Simulation summary

crystal; symmetry; system; functional; remark; result
AlRh; Pm-3m, #221; argon diffusing interstitially; PBEsol + harmonic transition-state theory on rescaled r2SCAN geometries and vibrations; "not checked against measurements; the small cell strains the interstitial, raising its energy; the small cell strains the saddle, raising its energy; a lower path may have been missed; most of the impurity would be trapped at vacancies, so a measured diffusivity would be lower"; "log10 of the diffusivity in m²/s (100 °C) -9.8; log10 of the diffusivity in m²/s (400 °C) -8.6; log10 of the diffusivity in m²/s (800 °C) -8.1; activation energy of diffusion (Arrhenius slope at 400 °C) 0.20 eV; log10 of the diffusion prefactor D0 in m²/s (400 °C) -7.1"
Nb4N3; I4/mmm; Cl migration by the interstitial mechanism, on the way Cl takes a site of N and pushes that atom out, in the fastest direction, along [001]; PBEsol + harmonic transition-state theory on rescaled r2SCAN geometries and vibrations; "not checked against measurements; the small cell strains the saddle, raising its energy; a lower path may have been missed; most of the impurity would be trapped at vacancies, so a measured diffusivity would be lower"; "log10 of the diffusivity in m²/s (100 °C) -58.3; log10 of the diffusivity in m²/s (400 °C) -34.8; log10 of the diffusivity in m²/s (800 °C) -23.9; activation energy of diffusion (Arrhenius slope at 400 °C) 3.90 eV; log10 of the diffusion prefactor D0 in m²/s (400 °C) -5.5"
excess oxygen atom in a-NbN; -; mean of per-cell values, not corrected for tunneling; r2SCAN + harmonic transition-state theory; "not checked against measurements; a most stable site has a host atom moved to another place, and a lower one may have been missed; a cell of the glass isn't fully settled; the settled glass's own saddles weren't calculated, which makes the barrier unsure; for H in metallic glasses such barriers are mostly above the measured ones; a learned potential made the glass; may be off by several orders of magnitude"; "log10 of the diffusivity in m²/s (25 °C) -53.4; log10 of the diffusivity in m²/s (100 °C) -44.1; log10 of the diffusivity in m²/s (400 °C) -27.5"
AlTiN2; I4_1/amd, #141; chlorine diffusing interstitially, Cl on the N site with that atom kicked out in the ground state, along the fastest diffusion direction, in the (001) plane; r2SCAN + harmonic transition-state theory; "not checked against measurements; the small cell strains the interstitial, raising its energy; the small cell strains the saddle, raising its energy; a lower path may have been missed; most of the impurity would be trapped at vacancies, so a measured diffusivity would be lower"; "log10 of the diffusivity in m²/s (100 °C) -55.9; log10 of the diffusivity in m²/s (400 °C) -34.3; log10 of the diffusivity in m²/s (800 °C) -24.3; activation energy of diffusion (Arrhenius slope at 400 °C) 3.58 eV; log10 of the diffusion prefactor D0 in m²/s (400 °C) -7.5"
an extra Cl atom in amorphous Ta50Si20N30; -; mean over cells, no tunneling; PBEsol + harmonic transition-state theory on rescaled r2SCAN geometries and vibrations; "not checked against measurements; a site's energy may be too low, if the glass itself settled; a most stable site has a host atom moved to another place, and a lower one may have been missed; mostly host atoms move at a saddle, so the prefactor is poor; a lower path may have been missed; the glass itself settled at a site, which makes this unsure; the chain of hops may not join up in DFT; for H in metallic glasses such barriers are mostly above the measured ones; a learned potential made the glass; may be off by several orders of magnitude"; "log10 of the diffusivity in m²/s (25 °C) -73.8; log10 of the diffusivity in m²/s (100 °C) -60.4; log10 of the diffusivity in m²/s (400 °C) -36.5"
Ni2Si; Pnma, #62; sulfur diffusing interstitially, [001] direction, where diffusivity is lowest; r2SCAN+rVV10 + harmonic transition-state theory on rescaled r2SCAN geometries and vibrations; "not checked against measurements; the small cell strains the interstitial, raising its energy; the small cell strains the saddle, raising its energy; an unconverged hop may be higher; most of the impurity would be trapped at vacancies, so a measured diffusivity would be lower"; "log10 of the diffusivity in m²/s (100 °C) -14.5; log10 of the diffusivity in m²/s (400 °C) -11.2; log10 of the diffusivity in m²/s (800 °C) -9.7; activation energy of diffusion (Arrhenius slope at 400 °C) 0.54 eV; log10 of the diffusion prefactor D0 in m²/s (400 °C) -7.1"
ZrSi2; Cmcm, #63; fluorine diffusing interstitially, [010] direction, where diffusivity is lowest; RPBE + harmonic transition-state theory on rescaled r2SCAN geometries and vibrations; "not checked against measurements; most of the impurity would be trapped at vacancies, so a measured diffusivity would be lower"; "log10 of the diffusivity in m²/s (100 °C) -23.1; log10 of the diffusivity in m²/s (400 °C) -15.3; log10 of the diffusivity in m²/s (800 °C) -11.8; activation energy of diffusion (Arrhenius slope at 400 °C) 1.29 eV; log10 of the diffusion prefactor D0 in m²/s (400 °C) -5.7"
excess nitrogen atom in a-TiSi; -; mean of per-cell values, not corrected for tunneling; PBEsol + harmonic transition-state theory on rescaled r2SCAN geometries and vibrations; "not checked against measurements; mostly host atoms move at a saddle, so the prefactor is poor; for H in metallic glasses such barriers are mostly above the measured ones; a learned potential made the glass; may be off by several orders of magnitude"; log10 of the diffusivity in m²/s (25 °C) -45.9
MoP; P-6m2; C migration by the interstitial mechanism, in the fastest direction, within the (001) plane; RPBE + harmonic transition-state theory on rescaled r2SCAN geometries and vibrations; "not checked against measurements; most of the impurity would be trapped at vacancies, so a measured diffusivity would be lower"; "log10 of the diffusivity in m²/s (100 °C) -21.1; log10 of the diffusivity in m²/s (400 °C) -14.6; log10 of the diffusivity in m²/s (800 °C) -11.6; activation energy of diffusion (Arrhenius slope at 400 °C) 1.07 eV; log10 of the diffusion prefactor D0 in m²/s (400 °C) -6.5"
TaSi2; P6222; H migration by the interstitial mechanism, no tunneling, in the slowest direction, within the (001) plane; RPBE + harmonic transition-state theory on rescaled r2SCAN geometries and vibrations; not checked against measurements; "log10 of the diffusivity in m²/s (100 °C) -12.5; log10 of the diffusivity in m²/s (400 °C) -9.8; log10 of the diffusivity in m²/s (800 °C) -8.5; activation energy of diffusion (Arrhenius slope at 400 °C) 0.45 eV; log10 of the diffusion prefactor D0 in m²/s (400 °C) -6.4"
Ti2N; P4_2/mnm, #136; helium diffusing interstitially, fastest direction: [001]; r2SCAN + harmonic transition-state theory; "not checked against measurements; in at least one functional the barrier is too small to resolve; rough, as the barrier is comparable to kT"; "log10 of the diffusivity in m²/s (100 °C) -7.5; log10 of the diffusivity in m²/s (400 °C) -7.4; log10 of the diffusivity in m²/s (800 °C) -7.3; activation energy of diffusion (Arrhenius slope at 400 °C) 0.02 eV; log10 of the diffusion prefactor D0 in m²/s (400 °C) -7.2"